First-principles data

r2SCAN+rVV10 on rescaled rev-vdW-DF2 geometries gives carbon in-diffusion at the stepped Mo(321) surface (1.8 C atoms/nm², from the lowest-energy site within 2.15 Å below the surface to the lowest-energy site at a depth of 2.15–4.3 Å) an overall energy barrier without zero-point correction of 2.07 eV. ωB97M-V//r2SCAN+rVV10 with a CCSD(T) cluster correction gives the reaction O-BCl2* + NH3 → O-BCl(NH2)* + HCl (co-reactant's ligand exchange; following O-H* + BCl3 → O-BCl2* + HCl; the grafted B is bonded to one O of the surface) on hydroxylated (101) surface of α-cristobalite SiO₂, 4.9 OH nm⁻², all single silanols (1.63 nm² surface cell) (remark: r2SCAN+rVV10 missed its lab check on barriers; other bonds change too) an overall activation energy, largest rise from any state to a later one, with desorption included of 1.13 eV. HSE06-D3(BJ)//r2SCAN+rVV10 with a ωB97M-V cluster correction gives the etch step (*Si)3Si• + Br2(g) → (*Si)3SiBr + Br(g) (the dangling bond taking Br from Br2) on Si(111), with one F on each top Si atom (1.15 nm² cell) (remark: r2SCAN+rVV10 missed its lab check on barriers; no saddle was found; semilocal DFT tends to lower or remove radicals' barriers; the barrier from the intact adsorbed state is unknown) an overall energy barrier, desorption included (largest energy rise from any state to any later state) of 0.07 eV. rev-vdW-DF2 gives inward diffusive transport of O at the mixed Al–Ir termination of IrAl(110) (2.0 O/nm², most stable surface site → most stable subsurface site within the top 2.15 Å) (remark: not checked against measurements) an overall energy barrier without zero-point correction of 3.54 eV, a ΔZPE‡ of -0.02 eV and a pre-exponential factor k0 of the rate coefficient at 300 °C of 8.4e+12 s⁻¹.